Computed values

wurtzite AlN, nearest-neighbor V_N–H_i pair, charge -1, spin 1/2, about C1 symmetry, nucleus: Al with 3 N at 1.90 to 1.92 Å, with the most spin; DFT-HSE06; quadrupole coupling constant C_Q(²⁷Al) -3.32 MHz; η_Q 0.52; spin-up minus spin-down electron count in the atom's Voronoi cell 0.182 electrons; spin-up minus spin-down s occupation in the atom's PAW sphere 0.028 electrons; spin-up minus spin-down p occupation in the atom's PAW sphere 0.040 electrons; d-orbital spin population in the atom's PAW sphere 0.006 electrons
α-Al2O3, nearest-neighbor Cl_O–V_O pair, charge 0, spin 1/2, about C1 symmetry, nucleus: Al with 5 O at 1.86 to 2.05 Å, 2.43 Å from the atom with the most spin; r2SCAN on HSE06 geometries; quadrupole coupling constant C_Q(²⁷Al) -12.9 MHz; spin-up minus spin-down electron count in the atom's Voronoi cell 0.195 electrons